First-principles data

When PbYAgS2Se (space group Cmcm) is calculated with r2SCAN+rVV10+SOC, the electron band mass is 0.50 m0.
We ran SevenNet-0 (machine-learned potential) on cubic MgO₂ and found that its cell volume per atom is 9.8 Å³/atom.
Measurements on SiC (cubic, F-43m) find a smallest direct gap of 6.0 eV (300 K). We ran HSEsol on 10H-SiC (space group P3m1) and found that its theoretical smallest direct gap is 4.077 eV.
We ran N12 on NbAsP (space group C2/m) (+2.4% [001]/[010] shear strain) (remark: without LO-TO splitting) and found that its highest phonon wavenumber at q = 0 (without LO–TO splitting) is 399 1/cm.
We ran MACE-MPA-0 (machine-learned potential) on BaSrSnS₄ (space group Ama2) and found that its Hill shear modulus is 15.46 GPa, its VRH Young's modulus is 39.23 GPa, its highest zone-center phonon frequency of the computed cell is 335.4 1/cm, its formation energy referenced to the Ama2 phases of Sr₂SnS₄ and Ba₂SnS₄ is -1.814 meV atom⁻¹, its Hill-averaged Poisson ratio is 0.269 and its longitudinal sound speed in the polycrystalline material is 3.592 km s⁻¹.
We ran HSE06 on NaBaAgSnSe4 (space group I-4) and found that its E_form is -1.07 eV atom⁻¹.
When HgPbSn₂Te₄ (space group P2/m) is calculated with PET-OMAD-S (machine-learned potential), the Hill shear modulus is 15.46 GPa, the VRH Young's modulus is 41.49 GPa, the Hill-averaged Poisson ratio is 0.342, the longitudinal sound speed in the polycrystalline material is 2.865 km s⁻¹, the polycrystalline shear wave velocity is 1.404 km s⁻¹ and the Debye temperature (elastic) is 150.1 K.
We ran PBE0+SOC on OsSi4As4 (space group P1) and found that its theoretical E_g is 2.46 eV.
We ran HSE06 on VTlF₃ (space group Pm-3m) and found that its E_form is -2.68 eV atom⁻¹.
We ran r²SCAN on Al2SnSe (space group I-42d) (on the lattice of Al2SnTe) (remark: doubtful) and found that its average high-frequency dielectric constant is 12.07 and its long-wavelength refractive index n_∞ averaged over polarisation directions is 3.474.
We ran PBEsol on BaHgIn₃ (space group I-4m2) and found that its calculated density is 7.937 g/cm³, its average nearest-neighbor distance ⟨d_NN⟩ is 3.035 Å, its a-axis lattice constant is 4.885 Å, its unit cell dimension c is 11.96 Å and its mean distance d_avg of the 4 nearest atoms from the Hg site is 2.912 Å.
When Cd2GeSiAs2P2 (space group C2) is calculated with r²SCAN, the theoretical E_g is 1.18 eV.
When L11 PtPd (space group R-3m) is calculated with HSE06, the DOS near E_F (about ±0.2 eV) is 1.204 states/eV per atom and the Fermi-surface average of v_F is 4.615 10⁵ m/s.
When 3R-MoS₂ (space group R3m) (external pressure of 1 GPa) is calculated with PBEsol+DMFT, the theoretical E_g is 0.85 eV.
When ZnBr₃ (space group C2) (in the CdBr₃ lattice) is calculated with PBEsol, the theoretical E_g is 2.35 eV.
We ran PBEsol on La6MoO12 (space group R-3) and found that its theoretical E_g is 2.45 eV.
When LiNbO3-type ZnGeO₃ (space group R3c) (-1% strain applied along the [11-20] axis) is calculated with PBEsol, the theoretical E_g is 1.67 eV.
We ran PBEsol on Y₂C (space group P6₃/mmc) and found that its DOS near E_F (about ±0.2 eV) is 1.020 states/eV per atom and its relative energy vs. the R-3m polymorph is 37.22 meV atom⁻¹.
When CuAgZnSiSTe₃ (space group P1) is calculated with PET-MAD-S 1.6 (machine-learned potential), the E_form is -0.31 eV atom⁻¹.
When Pt₄Si₃Ge (space group R3m) is calculated with HSE06, the theoretical E_g is 0.00 eV.
When Rb₂LiIrO₆ (space group Fm-3m) is calculated with evGW0@PBEsol, the theoretical smallest direct gap is 1.554 eV and the median optical excitation energy is 3.159 eV.
We ran r²SCAN on RhPtZnCd (space group Pmmm) (in the RhPtZnIn lattice) (remark: doubtful) and found that its Fermi-surface average of v_F is 5.825 10⁵ m/s.
We ran MS-B86bl on RuPd (space group P-3m1) and found that its E_form is 0.05 eV atom⁻¹.
We ran BEEF-vdW on P2O2Se (space group I4/mmm) and found that its softest optical mode frequency at q = 0 (negative if unstable) is -423.4 1/cm.